We ran r²SCAN on Co<sub>4</sub>NiZr<sub>5</sub> (P4/mmm, no. 123) and found that its calculated density is 7.56 g cm⁻³, its signed distance to the hull of all other phases (positive above) is 32 meV per atom, its cohesive energy E<sub>c</sub> is 5.51 eV/atom and its electronic density of states at the Fermi level N(E<sub>F</sub>) is 0.73 per eV per atom.
We ran a search for surface states (r²SCAN) on InN<sub>2</sub>Y (Pna2<sub>1</sub>, no. 33) (remark: may differ on a face or cut of like energy) and found that its calculated extent of unoccupied surface states into the band gap is 0.25 eV, its calculated extension of filled surface states into the gap from the valence band edge is 0.33 eV and its calculated energy range of the band gap covered by surface states is 0.59 eV.
We ran r²SCAN on Na<sub>2</sub>O<sub>7</sub>Si<sub>2</sub>Zn<sub>2</sub> (Ama2, no. 40) and found that its net spin moment is 0.00 μ_B/atom.
When CaHfSb<sub>2</sub> (R-3m, no. 166) is calculated with GGA-PBEsol, the shear modulus G is 33 GPa and the Young modulus is 83 GPa.
We ran r²SCAN+rVV10 on BaInSb (P3m1, no. 156) and found that its K<sub>0</sub> is 34 GPa.
We ran HSE on ordered Ga<sub>0.5</sub>Al<sub>0.5</sub>Sb (P-4m2, no. 115) and found that its cell volume per atom is 29.1 Å³ per atom.
When the (1 3 0) surface plane of Hf<sub>2</sub>LiN<sub>3</sub> (Cmcm, no. 63) is calculated with r²SCAN, the surface energy γ is 1.41 J m⁻².
When the (1 1 1) surface plane of Heusler GaNi<sub>2</sub>Ta (spin-unpolarized) is calculated with r²SCAN, the surface energy γ is 2.10 J m⁻².
We ran r²SCAN+rVV10 on Nb<sub>5</sub>S<sub>8</sub> (P312, no. 149) (remark: the magnetic order is undecided) and found that its maximum atomic magnetic moment μ<sub>max</sub> is 1.07 μ_B, its magnetic polarization J is 0.02 T, its absolute value of the spin polarization at E<sub>F</sub> is 27 % and its energy gain of the FM state over the most stable alternative spin configuration is -6 meV per magnetic atom.
When BaNbO<sub>6</sub>SrZr (P4mm, no. 99) is calculated with GGA-PBEsol, the shear modulus G is 89 GPa and the Young modulus is 227 GPa.
When Sr(N<sub>3</sub>)<sub>2</sub> (strontium azide) (Fddd, no. 70) is calculated with r²SCANh, the calculated VBM–CBM gap is 4.88 eV.
When C<sub>16</sub>SrTa<sub>8</sub>Ti<sub>7</sub> (P-1, no. 2) is calculated with r²SCAN, the K<sub>0</sub> is 272 GPa.
When CuO<sub>40</sub>Sn<sub>3</sub>Ti<sub>16</sub> (P1, no. 1) is calculated with HSEsol, the cell volume per atom is 10.4 Å³ per atom.
We ran r²SCAN+rVV10 on the (1 1 0) surface plane of Cd<sub>2</sub>MgSSe<sub>2</sub> (Cmc2<sub>1</sub>, no. 36) and found that its surface energy γ is 0.51 J m⁻².
When the point defect H<sub>i</sub> in o-zirconium ruthenium phosphide is calculated with r²SCAN (remark: in a cell of 24 atoms), the binding energy of an extra hydrogen atom to the host lattice is -0.27 eV and the change in cell volume induced by one extra hydrogen atom is 2.1 Å^3.
We ran the study of a defect (r²SCAN, along one configuration coordinate) on V on Zr's site in PbZrO3 (Pbam) and found that its defect luminescence FWHM at room temperature is 0.68 eV and its defect Huang-Rhys factor S is 14.4.
When Ba<sub>2</sub>Si<sub>3</sub>Zn<sub>6</sub> (P-62m, no. 189) is calculated with r²SCAN, the formation energy per atom is -0.29 eV/atom.
We ran r²SCAN, against HSE06's band edges on the point defect Cu<sub>In</sub> in calcite-type indium borate and found that its donor energy level below the bottom of the conduction band is 4.33 eV, its acceptor energy level E<sub>A</sub> measured from the top of the valence band is 2.19 eV and its trap depth of the deepest defect level, relative to the nearest band edge is 2.19 eV.
When the (1 1 0) surface plane of GaLiMgPd (F-43m, no. 216) is calculated with r²SCAN+rVV10, the surface energy γ is 1.22 J m⁻².
When icosahedral boron arsenide (B<sub>6</sub>As) is calculated with r²SCAN+rVV10, the cell volume per atom is 9.2 Å³ per atom.
When Y3ZnC3 (P4/mmm) is calculated with r²SCAN+D4, the shear modulus G is 58 GPa and the Young modulus is 148 GPa.
When the point defect V<sub>O</sub><sup>×</sup> in Ba<sub>4</sub>NiO<sub>12</sub>Re<sub>2</sub> (R3m, no. 160) is calculated with r²SCAN, the net moment change per monovacancy (ΔM<sub>vac</sub>) is -2 μ_B.
We ran r²SCAN on the (0 1 0) surface plane of BaBi<sub>2</sub>Pd<sub>2</sub> (P2<sub>1</sub>/m, no. 11) and found that its work function φ is 3.75 eV.
When GeK<sub>2</sub>MgTe<sub>4</sub> (I-42m, no. 121) is calculated with G₀W₀@r²SCAN, the calculated G₀W₀ quasiparticle band gap is 1.71 eV.
When Ba3Ag2S4 (C2/m) is calculated with r²SCAN+rVV10, the net spin moment is 0.00 μ_B/atom.
When ordered Sn<sub>0.5</sub>Ge<sub>0.25</sub>Si<sub>0.25</sub> (I-42d, no. 122) is calculated with HSE, the calculated smallest direct gap is 0.59 eV.
When the (1 1 2) surface plane of CaIn<sub>5</sub>Pd (P4/mmm, no. 123) is calculated with r²SCAN, the r2SCAN E<sub>ads</sub>(H<sub>2</sub>S, molecular) is -0.49 eV.
When the (1 1 1) surface plane of SnSr<sub>2</sub> (Pnma, no. 62) is calculated with r²SCAN+rVV10, the surface energy γ is 0.69 J m⁻².
We ran r²SCAN on CeTi2O6 (C2/m) and found that its K<sub>0</sub> is 156 GPa.
When the (010) surface of Zr3GaC (Cmcm) is calculated with r²SCAN, the work function φ is 3.90 eV.
When Cu<sub>2</sub>HgPbSe<sub>3</sub>Te (Cm, no. 8) is calculated with HSE, the calculated VBM–CBM gap is 0.00 eV.
We ran r²SCAN on Sc7Pt2S2 (Imm2) and found that its formation energy per atom is -1.31 eV/atom.